DFT results

FePd6Zn5 (C2/m), (100) surface, 19.6 Å film by optB88-vdW (remark: doubtful: it includes the strain energy of another functional's geometry) => surface energy γ 1.50 J/m²
TaWMo$_{2}$C$_{4}$ (P3m1), (11$\bar{2}$0) face, 5.8 Å thin film by PET-OMat-S (machine-learned potential) => surface energy γ 3.23 J/m²
α-Rb2Te (Pnma), (110) surface, 9.4 Å film by DFT-r2SCAN => surface energy γ 0.20 J/m²
K$_{2}$CdSnS$_{4}$ (I$\bar{4}$2m), (100) face, 15.4 Å thin film by HSE12s (remark: doubtful: it includes the strain energy of another functional's geometry) => surface energy γ 0.20 J/m²
PbZrO3 (P21/c), (010) surface, 11.1 Å film by DFT-PBEsol => surface energy γ 0.83 J/m²
Li2TiN2 (P-3m1), (11-20) surface, 6.1 Å film by DFT-HSE06 => surface energy γ 1.48 J/m²
In$_{2}$GaPSb$_{2}$ (I$\bar{4}$m2), (100) face, 8.7 Å thin film by r2SCAN+SOC (remark: doubtful: it includes the strain energy of another functional's geometry) => surface energy γ 0.51 J/m²
Sr$_{2}$Ag$_{2}$In (C2/c), (100) face, 20.5 Å thin film by r2SCAN+D4 (remark: doubtful: it includes the strain energy of another functional's geometry) => surface energy γ 0.66 J/m²
Ca$_{3}$YZr$_{2}$N$_{6}$ (C2/m), (010) face, 5.0 Å thin film by PET-MAD-S 1.6 (machine-learned potential) => surface energy γ 2.52 J/m²
Ni$_{3}$Cu (C2/m), (010) face, 6.2 Å thin film by HISS (remark: doubtful: it includes the strain energy of another functional's geometry) => surface energy γ 1.69 J/m²
Sc2Se2Te (Immm), (100) surface, 7.8 Å film by DFT-HSE06 => surface energy γ 0.78 J/m²
Fe2PtPd (P4/mmm), (110) surface, 3.8 Å film by DFT-r2SCAN (remark: doubtful: it includes the strain energy of another functional's geometry) => surface energy γ 2.06 J/m²
BaZn$_{2}$Si$_{2}$ (I4/mmm), (100) face, 6.7 Å thin film by DFT-PBEsol => surface energy γ 0.94 J/m²
CsIrS2 (P63/mmc), (11-20) surface, 7.5 Å film by DFT-HSE06 (remark: doubtful: it includes the strain energy of another functional's geometry) => surface energy γ 0.62 J/m²
TaIrO$_{4}$ (C2/m), (100) face, 17.8 Å thin film by MACE-MPA-0 (machine-learned potential) => surface energy γ 1.24 J/m²
Ru$_{3}$Rh (Imm2), (100) face, 6.7 Å thin film by DFT-r2SCAN => surface energy γ 3.37 J/m²
Cs$_{2}$PbBr$_{4}$ (C2/m), (100) face, 12.5 Å thin film by PET-OMAD-S (machine-learned potential) => surface energy γ 0.12 J/m²
PtNi2Cu3 (P-6m2), (11-20) surface, 3.9 Å film by HISS (remark: doubtful: it includes the strain energy of another functional's geometry) => surface energy γ 1.07 J/m²
NbNiSn (F$\bar{4}$3m), (110) face, 8.4 Å thin film by DFT-HSE06 (remark: doubtful: it includes the strain energy of another functional's geometry) => surface energy γ 1.55 J/m²
Ca5Au4In (P4/mmm), (110) surface, 10.1 Å film by PET-OMAD-S (machine-learned potential) => surface energy γ 0.59 J/m²
NiAu$_{2}$Sb$_{6}$ (P$\bar{3}$1m), (11$\bar{2}$0) face, 13.6 Å thin film by DFT-r2SCAN => surface energy γ 0.56 J/m²
Zr2Si (I4/mmm), (100) surface, 3.9 Å film by PET-MAD-S 1.6 (machine-learned potential) => surface energy γ 1.85 J/m²
BaSn5Te6 (C2/m), (010) surface, 6.8 Å film by SevenNet-0 (machine-learned potential) => surface energy γ 0.30 J/m²
Ba$_{2}$CuO$_{3}$ (Immm), (100) face, 5.6 Å thin film by DFT-HSE06 (remark: doubtful: it includes the strain energy of another functional's geometry) => surface energy γ 1.34 J/m²